{"compound": "Cd3Zn3S2Se4", "space_group": "P3m1", "method": "SCAN0", "calculated lowest direct bandgap [eV]": 2.839}